First-principles data

r²SCAN run on Rh4Zn3Al (space group Im-3m, cubic), spin-orbit: if heavy finished: phonon-limited resistivity at 300 K along the best direction in r2SCAN, with any correction for spin-orbit coupling = 4.66 μΩ cm, ratio of the highest to the lowest resistivity by direction in r2SCAN, with any correction for spin-orbit coupling = 1.00, phonon-limited resistivity at 77 K by Ziman's formula in r2SCAN, with any correction for spin-orbit coupling = 0.73 μΩ cm, rise of the phonon-limited resistivity with temperature at 300 K in r2SCAN, with any correction for spin-orbit coupling = 0.362 % per K, Drude lifetime of the electrons at 300 K in r2SCAN, with any correction for spin-orbit coupling = 26.6 fs, plasma energy in r2SCAN, with any correction for spin-orbit coupling = 6.28 eV
r²SCAN run on Ag2F (space group R-3m, rhombohedral), spin-orbit: if heavy finished: phonon-limited resistivity at 300 K along the best direction in r2SCAN, with any correction for spin-orbit coupling = 8.56 μΩ cm, ratio of the highest to the lowest resistivity by direction in r2SCAN, with any correction for spin-orbit coupling = 7.80, phonon-limited resistivity at 77 K by Ziman's formula in r2SCAN, with any correction for spin-orbit coupling = 2.05 μΩ cm, rise of the phonon-limited resistivity with temperature at 300 K in r2SCAN, with any correction for spin-orbit coupling = 0.360 % per K, Drude lifetime of the electrons at 300 K in r2SCAN, with any correction for spin-orbit coupling = 17.5 fs, plasma energy in r2SCAN, with any correction for spin-orbit coupling = 4.82 eV
r²SCAN run on ScMgB4 (space group P6/mmm, hexagonal), spin-orbit: if heavy finished: phonon-limited resistivity at 300 K along the best direction in r2SCAN, with any correction for spin-orbit coupling = 9.93 μΩ cm, ratio of the highest to the lowest resistivity by direction in r2SCAN, with any correction for spin-orbit coupling = 3.45, phonon-limited resistivity at 77 K by Ziman's formula in r2SCAN, with any correction for spin-orbit coupling = 0.31 μΩ cm, rise of the phonon-limited resistivity with temperature at 300 K = 0.574 % per K, Drude lifetime of the electrons at 300 K in r2SCAN, with any correction for spin-orbit coupling = 17.7 fs, plasma energy in r2SCAN, with any correction for spin-orbit coupling = 4.61 eV
r²SCAN run on CrB-type CaSi (space group Cmcm, orthorhombic), spin-orbit: if heavy finished: phonon-limited resistivity at 300 K along the best direction in r2SCAN, with any correction for spin-orbit coupling = 23.79 μΩ cm, ratio of the highest to the lowest resistivity by direction in r2SCAN, with any correction for spin-orbit coupling = 2.89, phonon-limited resistivity at 77 K by Ziman's formula in r2SCAN, with any correction for spin-orbit coupling = 3.76 μΩ cm, rise of the phonon-limited resistivity with temperature at 300 K in r2SCAN, with any correction for spin-orbit coupling = 0.392 % per K, Drude lifetime of the electrons at 300 K in r2SCAN, with any correction for spin-orbit coupling = 18.1 fs, plasma energy in r2SCAN, with any correction for spin-orbit coupling = 2.70 eV
r²SCAN run on Sc2ZnB6 (space group P6/mmm, hexagonal), spin-orbit: if heavy finished: phonon-limited resistivity at 300 K along the best direction in r2SCAN, with any correction for spin-orbit coupling = 8.91 μΩ cm, ratio of the highest to the lowest resistivity by direction in r2SCAN, with any correction for spin-orbit coupling = 4.92, phonon-limited resistivity at 77 K by Ziman's formula in r2SCAN, with any correction for spin-orbit coupling = 0.93 μΩ cm, rise of the phonon-limited resistivity with temperature at 300 K = 0.554 % per K, Drude lifetime of the electrons at 300 K in r2SCAN, with any correction for spin-orbit coupling = 16.0 fs, plasma energy in r2SCAN, with any correction for spin-orbit coupling = 4.01 eV
r²SCAN run on Ti2NiAl4Si (space group Pmmm, orthorhombic), spin-orbit: if heavy finished: phonon-limited resistivity at 300 K along the best direction in r2SCAN, with any correction for spin-orbit coupling = 11.88 μΩ cm, ratio of the highest to the lowest resistivity by direction in r2SCAN, with any correction for spin-orbit coupling = 2.24, phonon-limited resistivity at 77 K by Ziman's formula in r2SCAN, with any correction for spin-orbit coupling = 1.87 μΩ cm, rise of the phonon-limited resistivity with temperature at 300 K in r2SCAN, with any correction for spin-orbit coupling = 0.396 % per K, Drude lifetime of the electrons at 300 K in r2SCAN, with any correction for spin-orbit coupling = 17.2 fs, plasma energy in r2SCAN, with any correction for spin-orbit coupling = 4.00 eV
r²SCAN run on ε1-Cu3Ge (space group Pmmn, orthorhombic), spin-orbit: if heavy finished: phonon-limited resistivity at 300 K along the best direction in r2SCAN, with any correction for spin-orbit coupling = 6.17 μΩ cm, ratio of the highest to the lowest resistivity by direction in r2SCAN, with any correction for spin-orbit coupling = 1.50, phonon-limited resistivity at 77 K by Ziman's formula in r2SCAN, with any correction for spin-orbit coupling = 1.25 μΩ cm, rise of the phonon-limited resistivity with temperature at 300 K in r2SCAN, with any correction for spin-orbit coupling = 0.356 % per K, Drude lifetime of the electrons at 300 K in r2SCAN, with any correction for spin-orbit coupling = 13.2 fs, plasma energy in r2SCAN, with any correction for spin-orbit coupling = 7.06 eV
r²SCAN run on LaZn13 (space group Fm-3c), spin-orbit: if heavy finished: phonon-limited resistivity at 300 K along the best direction in r2SCAN, with any correction for spin-orbit coupling = 18.93 μΩ cm, ratio of the highest to the lowest resistivity by direction in r2SCAN, with any correction for spin-orbit coupling = 1.00, phonon-limited resistivity at 77 K by Ziman's formula = 3.35 μΩ cm, rise of the phonon-limited resistivity with temperature at 300 K in r2SCAN, with any correction for spin-orbit coupling = 0.354 % per K, Drude lifetime of the electrons at 300 K in r2SCAN, with any correction for spin-orbit coupling = 13.6 fs, plasma energy in r2SCAN, with any correction for spin-orbit coupling = 4.35 eV
r²SCAN run on NbGaSi (space group Cmcm, orthorhombic), spin-orbit: if heavy finished: phonon-limited resistivity at 300 K along the best direction in r2SCAN, with any correction for spin-orbit coupling = 10.30 μΩ cm, ratio of the highest to the lowest resistivity by direction in r2SCAN, with any correction for spin-orbit coupling = 2.70, phonon-limited resistivity at 77 K by Ziman's formula in r2SCAN, with any correction for spin-orbit coupling = 1.72 μΩ cm, rise of the phonon-limited resistivity with temperature at 300 K in r2SCAN, with any correction for spin-orbit coupling = 0.397 % per K, Drude lifetime of the electrons at 300 K in r2SCAN, with any correction for spin-orbit coupling = 25.4 fs, plasma energy in r2SCAN, with any correction for spin-orbit coupling = 3.36 eV
r²SCAN run on ScTiB4 (space group P6/mmm, hexagonal), spin-orbit: if heavy finished: phonon-limited resistivity at 300 K along the best direction in r2SCAN, with any correction for spin-orbit coupling = 6.75 μΩ cm, ratio of the highest to the lowest resistivity by direction in r2SCAN, with any correction for spin-orbit coupling = 1.18, phonon-limited resistivity at 77 K by Ziman's formula in r2SCAN, with any correction for spin-orbit coupling = 0.16 μΩ cm, rise of the phonon-limited resistivity with temperature at 300 K in r2SCAN, with any correction for spin-orbit coupling = 0.561 % per K, Drude lifetime of the electrons at 300 K in r2SCAN, with any correction for spin-orbit coupling = 24.2 fs, plasma energy in r2SCAN, with any correction for spin-orbit coupling = 5.33 eV
r²SCAN run on CoNi3Be4 (space group Im-3m), spin-orbit: if heavy finished: phonon-limited resistivity at 300 K along the best direction in r2SCAN, with any correction for spin-orbit coupling = 3.67 μΩ cm, ratio of the highest to the lowest resistivity by direction in r2SCAN, with any correction for spin-orbit coupling = 1.00, phonon-limited resistivity at 77 K by Ziman's formula in r2SCAN, with any correction for spin-orbit coupling = 0.24 μΩ cm, rise of the phonon-limited resistivity with temperature at 300 K in r2SCAN, with any correction for spin-orbit coupling = 0.456 % per K, Drude lifetime of the electrons at 300 K in r2SCAN, with any correction for spin-orbit coupling = 50.0 fs, plasma energy in r2SCAN, with any correction for spin-orbit coupling = 5.17 eV
r²SCAN run on NiAlSi (space group F-43m), spin-orbit: if heavy finished: phonon-limited resistivity at 300 K along the best direction in r2SCAN, with any correction for spin-orbit coupling = 6.75 μΩ cm, ratio of the highest to the lowest resistivity by direction in r2SCAN, with any correction for spin-orbit coupling = 1.00, phonon-limited resistivity at 77 K by Ziman's formula in r2SCAN, with any correction for spin-orbit coupling = 0.58 μΩ cm, rise of the phonon-limited resistivity with temperature at 300 K in r2SCAN, with any correction for spin-orbit coupling = 0.412 % per K, Drude lifetime of the electrons at 300 K in r2SCAN, with any correction for spin-orbit coupling = 13.4 fs, plasma energy in r2SCAN, with any correction for spin-orbit coupling = 7.36 eV